| crystal | space group | functional | shear modulus μ [GPa] | elastic modulus [GPa] | Poisson's ratio (μ) | mass density [g/cm^3] | bulk modulus under hydrostatic loading [GPa] | universal elastic anisotropy index | experiment |
|---|---|---|---|---|---|---|---|---|---|
| InPd4Sc2Y | R-3m, no. 166 | r2SCAN | 32.7 | 89.6 | 0.37 | 8.04 | 115 | 0.27 | - |
| Mg2CaAs2 | P-3m1, no. 164 | r2SCAN | 40.6 | 97.7 | 0.20 | 3.40 | 54.6 | 0.04 | density = 3.4 g/cm³ (Al2CaSi2 type, X-ray density) |
| La4GePTe2 | P2/m, no. 10 | r2SCAN+rVV10 | 36.7 | 92.3 | 0.26 | 6.03 | 63.7 | 1.4 | - |
| La2NiCu3Si4 | P-4m2 | r2SCAN | 72.8 | 181 | 0.24 | 6.31 | 118 | 0.20 | - |